oxygen vacancy (V_O) close to the interface between amorphous ZrO₂ and amorphous Al₂O₃, interface 1, depth 2.0 Å into a-ZrO₂, 3 zirconium neighbors; HISS (remark: one site in one model; shallow levels aren't counted; the defect moves or rebonds away from this site; a lower structure may be missing); energetically favored charge state with the Fermi level at the top of the valence band of amorphous ZrO₂: 2 e; q(EF = E_CBM), a-ZrO₂: -2 e